r2SCAN+rVV10 on rescaled PBEsol geometries gives a kink in the B step (close-packed, with a triangular microfacet) on the (111) surface of Ni (Fm-3m) (unreconstructed, from the vicinal (13 15 7) surface with kinks 8.6 Å apart and terraces 7.1 Å wide) (remark: this method missed its lab check) an E_kink of 257 meV, an average distance between independent, thermally generated kinks as estimated at 25 °C of 2700 nm, an average distance between independent, thermally generated kinks as estimated at 200 °C of 68 nm and an average distance between independent, thermally generated kinks as estimated at 400 °C of 11 nm.
DFT-PBEsol predicts that a kink in the A-type step on the (111) surface of Ir (Fm-3m) (from the unreconstructed (9 7 13) vicinal surface, kink spacing 6.8 Å, terrace width 9.1 Å) (remark: the same calculation in r2SCAN+rVV10 missed its lab check; not converged with the slab's thickness or the k-mesh) has an E_kink of 283 meV, an average distance between independent, thermally generated kinks as estimated at 25 °C of 8100 nm, an average distance between independent, thermally generated kinks as estimated at 200 °C of 140 nm and an average distance between independent, thermally generated kinks as estimated at 400 °C of 18 nm.